Computed values

Na2GdAcTe4 (space group Cccm) | r2SCAN+rVV10 | theoretical band gap: 1.68 eV